{"formula": "gas-phase dissociative ionization e⁻ + InH2Et → InHEt⁺ + H + 2 e⁻", "xc": "CCSD(T)//ωB97X-D3(BJ)", "remark": "not checked against measurements", "thermodynamic threshold (T = 0 K) [eV]": 9.15}
{"formula": "reaction TiH4(g) + e⁻ → TiH3⁻(g) + H(g)", "xc": "PBE0-D3(BJ)//ωB97X-D3(BJ)", "remark": "not checked against measurements", "thermodynamic threshold (T = 0 K) [eV]": 1.01}
{"formula": "electron-induced dipolar dissociation of gaseous RuOCl3 into Cl⁻ and RuOCl2⁺", "xc": "PBE0-D3(BJ)//ωB97X-D3(BJ)", "remark": "not checked against measurements", "thermodynamic threshold (T = 0 K) [eV]": 8.63}
{"formula": "gas-phase dissociative ionization e⁻ + Cu(acac)(OH2) → Cu(OH2)⁺ + acac + 2 e⁻", "case": "acac: acetylacetonato", "xc": "PBE0-D3(BJ)//ωB97X-D3(BJ)", "remark": "not checked against measurements", "thermodynamic threshold (T = 0 K) [eV]": 10.09}
{"formula": "the gas-phase ion-pair formation e⁻ + CuClBr → CuBr⁺ + Cl⁻ + e⁻", "xc": "PBE0-D3(BJ)//ωB97X-D3(BJ)", "remark": "not checked against measurements", "thermodynamic threshold (T = 0 K) [eV]": 8.70}
{"formula": "gas-phase ion-pair formation e⁻ + ZnMe(nPr) → ZnMe⁻ + nPr⁺ (rearranged) + e⁻", "xc": "CCSD(T)//ωB97X-D3(BJ)", "remark": "not checked against measurements", "thermodynamic threshold (T = 0 K) [eV]": 9.49}
{"formula": "gas-phase dissociative electron attachment e⁻ + SiF3(NHMe) → SiF3 + NHMe⁻", "xc": "ωB97M-V//ωB97X-D3(BJ)", "remark": "not checked against measurements", "thermodynamic threshold (T = 0 K) [eV]": 4.47}
{"formula": "gas-phase reaction e + SeO2(OH) → OH⁺ + SeO2 + 2e", "xc": "CCSD(T)//ωB97X-D3(BJ)", "remark": "not checked against measurements", "thermodynamic threshold (T = 0 K) [eV]": 13.86}